Computed values

MnPr3Si2 (No. 62) / DFT (PBE) / volume 25 Å³/atom
AlBi2O6Ru (No. 87) / MACE-MPA-0 (machine-learned potential) / volume 12 Å³/atom